formula & symmetry & system & theory & remark & result \\
\hline
the reaction Mo(N(CH3)2)2* → Mo(CH3NCH2)(N(CH3)2)* + H* on Mo/N-terminated β-Mo2N(001) & - & - & harmonic transition-state theory on RPBE//rev-vdW-DF2 & the barrier may be too low, as DFT didn't follow the whole path & base-10 logarithm of the forward reaction rate constant in s⁻¹ at 200 °C 7.5; base-10 logarithm of the forward reaction rate constant in s⁻¹ at 300 °C 8.5; base-10 logarithm of the forward reaction rate constant in s⁻¹ at 400 °C 9.2; base-10 logarithm of the per-site reverse rate constant in s⁻¹ at 300 °C and unit coverages 5.2 \\
Hg substituting for Al at the Σ7 (321)[-111] symmetric tilt grain boundary in fcc Al & - & one Hg atom per 0.30 nm² of boundary, pulled along its normal at 0 K with the lateral lattice held, 52-site bicrystal 4.9 Å across at its narrowest with boundaries 14 Å apart, strain counted from the clean bicrystal's length, tension positive & r²SCAN & - & axial stress at an applied strain of 0% -1.7 GPa; axial stress at an applied strain of 3% 1.6 GPa; axial stress at an applied strain of 6% 3.7 GPa; axial stress at an applied strain of 9% 5.4 GPa; axial stress at an applied strain of 12% 6.4 GPa; axial stress at an applied strain of 13.5% 7.0 GPa \\
a-In-Ga-O (cation ratio In:Ga = 1:5) & - & O atom (bonded to 3 Ga; 2.66 Å from the defect) at interstitial H (charge -1; as H on metal; nearest metals Ga at 1.5 Å, Ga at 2.5 Å, In at 2.5 Å, Ga at 3.0 Å and Ga at 3.2 Å) & r²SCAN & not checked against measurements; a learned potential made the glass; usually not the lowest form at this charge; includes a lasting rearrangement of the glass; without the cell's charged background, about 0.2 eV higher per unit of positive charge; with the core hole its sign may differ & O 1s XPS binding energy shift (initial-state approximation) referenced to the mean of all O sites in the defect-free film -0.37 eV; defect-induced initial-state shift in the O 1s binding energy of the same atom -0.25 eV \\
an isolated pair of neutral Ru and Cd atoms & - & lowest electronic state found, classical scattering by the repulsive part of the potential, by centre-of-mass energy & scalar-relativistic LDA & not checked against measurements & σ$_m$ at 100 eV 5.03 Å²; σ$_m$ at 300 eV 3.22 Å²; σ$_m$ at 1000 eV 1.84 Å²; σ$_m$ at 3000 eV 1.01 Å² \\
gaseous TaI2 & - & name: tantalum diiodide & ωB97X-D3(BJ) & a ground state's spin is unsure & zero-point vibrational energy (ZPVE) 0.028 eV \\
PdSi (palladium silicide) & Pnma & $\mathrm{O_{i}}$ & RPBE + defect scattering theory & not checked against measurements & direction-averaged residual resistivity per atomic percent in the dilute limit 24.2 μΩ cm per at.% \\
gas-phase reaction AlH2(N(CH3)2) → AlH3 + CH3NCH2 & - & - & ωB97M(2)//PBE0-D3(BJ) & the same calculation in ωB97M-V missed its lab check & molar enthalpy of reaction at 298 K 191.6 kJ mol⁻¹ \\
one Rh atom on a perfect, vacancy-free 1H-WS$_2$ ML sheet (freestanding) & - & where it lands & r2SCAN+rVV10 & - & net Bader charge of Rh 0.25 e; Hirshfeld atomic spin moment, Rh 0.71 μB; total magnetic moment 1 μB; nearest-neighbor Rh–S distance 2.25 Å; nearest-neighbor Rh–W distance 2.73 Å \\
α-GeSe & Pnma & $\mathrm{Si_{Se}}$ & r2SCAN+rVV10 & - & shortest Si–Ge bond length, q = 0 2.46 Å; Si displacement from the ideal lattice site, charge state 0 0.75 Å; shortest Si–Ge bond length, q = -2 2.43 Å; Si displacement from the ideal lattice site, charge state -2 0.10 Å \\
beta-Ga$_2$O$_3$ & C2/m & $\mathrm{Fe_{i}}$ & HSE & a lower state may be missing; this method missed its lab check on levels & ZPL energy for electron capture by the +3 charge state 2.12 eV; Franck-Condon shift d$_{FC}$ for capture of an electron by a center of charge +3 1.19 eV; PL band maximum ħω_max for radiative capture of a CBM electron in charge state +3 0.93 eV; emission linewidth at room temperature for electron capture by the +3 charge state 0.72 eV \\
dipolar dissociation (DD) channel e⁻ + ZrH$_3$(SH) → H⁻ + [ZrH$_2$(SH)]⁺ + e⁻ (gas phase) & - & - & CCSD(T)//ωB97X-D3(BJ) & not checked against measurements & thermodynamic energy threshold E$_{thr}$ at 0 K 9.51 eV \\
Pb(C5H7O2)2(cr) & - & molecular crystal, space group P21/c, 4 formula units per primitive cell & rev-vdW-DF2 & - & average length of the Pb–O bonds 2.441 Å; closest approach of oxygen and hydrogen atoms in different molecules 2.46 Å; closest approach of carbon and hydrogen atoms in different molecules 2.74 Å; shortest intermolecular hydrogen–hydrogen contact distance 2.19 Å; closest approach of lead and oxygen atoms in different molecules 2.85 Å \\
the gas-phase ion-pair formation e⁻ + AsOBr3 → AsBr3⁺ + O⁻ + e⁻ & - & - & PBE0-D3(BJ)//ωB97X-D3(BJ) & not checked against measurements & thermodynamic energy threshold E$_{thr}$ at 0 K 11.18 eV \\
SiH3OCH(CH2N(CH3)2)(CH3) adsorbed on Ni/Si-terminated NiSi(010) (axes b < a < c) & - & - & rev-vdW-DF2 & - & d(N_ads–Si_surf), shortest 2.19 Å; d(O_ads–Si_surf), shortest 1.96 Å; d(Si_ads–Ni_surf), shortest 2.18 Å; nearest-neighbour distance from adsorbate Si to surface Si 2.85 Å; d(H_ads–Ni_surf), shortest 1.60 Å; r(C–C) within the adsorbate 1.52 Å \\
dissociative ionization channel e⁻ + P(SiH$_3$)$_2$ → P(SiH$_3$)⁺ + SiH$_3$ + 2e⁻ (gas phase, rearranged cation) & - & - & ωB97M-V//ωB97X-D3(BJ) & not checked against measurements & thermodynamic energy threshold E$_{thr}$ at 0 K 10.85 eV \\
thermal ALD of Rh on Rh(111) from [RhCl(PF3)2]2, then H2O & - & doses: 10 Pa for 2 s then 100 Pa for 10 s, with 5 s purges & a mean-field microkinetic model on rev-vdW-DF2 (worse than guessing on published processes) & this model missed its lab check; no growth of Rh; that may be false, as this functional puts deposition too far uphill; not yet steady & net growth per cycle (GPC) of Rh at 200 °C 0.054 atoms/nm² \\
Si(110) with adsorbed H covering the rest of the surface & - & band of the wag of SbH2 bonded to Si (mixed with the motion of the slab's own bonds; one mode per cell) at the reacting site after the step SbH3(g) → SbH2* + H* (at two bonded surface atoms (bare Si and bare Si)), 1.3 nm² cell & r2SCAN+rVV10 & the product may have lower forms & proportion of the band due to the named motion 74 % \\
CH$_3$OH(a) → CH$_3$(a) + OH(a) on the iridium (211) surface & - & - & harmonic transition-state theory on rev-vdW-DF2 & this method missed its lab check on barriers & base-10 logarithm of the forward reaction rate constant in s⁻¹ at 200 °C -2.1; base-10 logarithm of the forward reaction rate constant in s⁻¹ at 300 °C 0.5; base-10 logarithm of the forward reaction rate constant in s⁻¹ at 400 °C 2.3; base-10 logarithm of the per-site reverse rate constant in s⁻¹ at 300 °C and unit coverages -10.3; log10 of the reactive sticking coefficient at 300 °C -8.0 \\
(10-10) slab in vacuum with 6 cation layers cleaved from bulk wurtzite ZnO (space group P6_3mc) & - & 2×1 cell, with 2 × (O replaced by NH) on each face per 34 Å² cell & one-shot HSE06 on r2SCAN+rVV10 orbitals and geometries & not checked against measurements; unsure, as the film's gap is nearly or fully closed in r2SCAN+rVV10 & surface energy σ (mean of both faces, relative to the crystal and free NH3 and H2O at 0 K) 1.45 J/m²; energy relative to the bulk wurtzite (P63mc) phase and free NH3 and H2O at 0 K 254.1 meV per cation; E(products) − E(reactants) per O replaced by NH when the bare slab reacts with NH$_3$ and liberates H$_2$O 0.467 eV \\
amorphous InGaZnO$_4$ with a low mass density of 5.24 g cm⁻³ & - & O atom (bonded to 1 In and 2 Ga; to 2 In and 2 Ga without the defect; 2.92 Å from the defect) at an O vacancy holding two H (charge +2; as one H on metal and a hydroxyl; the missing O was bonded to 2 In and 2 Zn; nearest metals Zn at 1.9 Å, Zn at 2.0 Å, In at 2.3 Å, In at 2.7 Å and Ga at 3.5 Å) & r²SCAN & not checked against measurements; a learned potential made the glass; without the cell's charged background, about 0.2 eV higher per unit of positive charge; with the core hole its sign may differ & O 1s XPS binding energy shift (initial-state approximation) referenced to the mean of all O sites in the defect-free film 0.44 eV; defect-induced initial-state shift in the O 1s binding energy of the same atom -0.12 eV \\
OSG network (SiCOH) of composition Si$_{22}$C$_{22}$O$_{33}$H$_{66}$ with as many CH3 groups as silicon atoms & - & reaction Si-CH3 + H2O → Si-OH + CH4 of one molecule with one Si-CH3 bond, at one 1.84 Å bond picked as typical, with the attacked Si bonded to 3 O and 1 C, and the leaving C to 3 H and 1 Si at angles of 109°, 112° and 112° to the bond, in the product & r2SCAN+rVV10 & the glass is a bond-switching model & Bader charge on the attacked Si atom 3.26 e; Bader charge of the oxygen from the molecule -1.46 e \\
isolated neutral Zr–Ta diatomic system & - & lowest electronic state found, relative to the separate atoms & scalar-relativistic LDA & not checked against measurements & potential energy of interaction with the atoms 0.8 Å apart 583.7 eV; potential energy of interaction with the atoms 0.9 Å apart 351.0 eV; potential energy of interaction with the atoms 1 Å apart 212.1 eV \\
W(110) at a terrace loading of 3.5 Br/nm² & - & etch step *WBr3 + *Br → WBr4(g) (the W is an adatom, and takes Br from the terrace), 1.13 nm² cell & r2SCAN+rVV10 & not checked against measurements; the open-shell product is less sure & negative of the adsorption energy of the gaseous product in its most stable adsorbed form found 5.88 eV \\
h-BN & P6$_3$/mmc & $\mathrm{Au_{B}}$ & r2SCAN+rVV10 & the spin is unsure & on-site magnetic moment of Au in the -1 charge state, integrated over the PAW sphere 0.20 μB \\